DFT results

| formula | symmetry | system | functional | remark | magnetization M [μB per atom] |
|---|---|---|---|---|---|
| NiB2O4 (nickel metaborate) | #15 | up-up-down-down antiferromagnetic order | SOGGA | - | 0.00 |
| UCo6Ge6 | #191 | - | rVV10 | - | 0.20 |
| L12 Fe3Ga | Pm-3m | - | MN15-L | - | 1.96 |
| MnGeF6 | #2 | - | HSE | - | 0.00 |
| VO | I-4m2 | - | HSE | - | 0.00 |
| CoNi7 | #225 | ε_biax = -1.5% in the (001) plane | GGA-PBEsol | - | 0.74 |
| Co2PtCu4 | #1 | - | r²SCAN | - | 0.56 |
| Cs2LiFeC6N6 | #225 | - | r²SCAN | - | 0.06 |
| NbMnSe5 | #11 | - | GGA-PBEsol | not the ground state | 0.51 |
| Fe2MnPd | #225 | under 5 GPa pressure | GGA-PBEsol | doubtful | 1.93 |
| YbFeIn2 | #63 | - | GGA-PBEsol | - | 0.50 |
| NbCoNiAl | #215 | - | MS-B86bl | doubtful | 0.36 |
| Na2Li2MoO4 | #12 | - | optB88-vdW | - | 0.22 |
| KCo2S2 | I4/mmm | - | HSE | - | 1.00 |
| TiFe2In | #123 | - | HSE | doubtful | 0.78 |
| SrCrF6 | Fm-3m | - | HSE12s | - | 0.25 |